ωB97X-D3(BJ) run on gaseous FNO2⁺, doublet, in loosely held pieces, cation of: nitryl fluoride finished: ZPVE = 0.343 eV
rev-vdW-DF2 with HSE06 band edges run on anosovite-type Ta3N5, B_{Ta} center, 8f site, CN = 6 (N), mean bond length 2.09 Å, with elemental-phase reservoirs (remark: not checked against measurements) finished: formation energy for EF in the middle of the band gap = 3.90 eV, stable charge state q at midgap EF = -2 e
DFT-r2SCAN run on polar orthorhombic (Pca21) HfO2 with Lu on 12.5% of the cation sites and compensating vacancies on 3.12% of the O sites, stress-free, one quasi-random Hf28Lu4O62 cell, uniform polarization reversal with oxygen crossing the cation planes, through Pbcm (remark: the same calculation in r2SCAN+rVV10 missed its lab check; real films switch at far lower fields) finished: Ec,int from the path's maximum slope, forward direction = 21.9 MV/cm, Ec (intrinsic, max. path slope, backward) = 28.7 MV/cm
RPBE//r²SCAN+rVV10 run on clean InP(110) surface after uptake of 16.3 F atoms/nm², removal of one surface atom as PF3(g), 1.47 nm² slab cell (remark: not checked against measurements; a rebuilt layer, which a real surface needn't reach; an upper bound) finished: removal energy at the easiest site found, with any ligands taken from the surface = -0.42 eV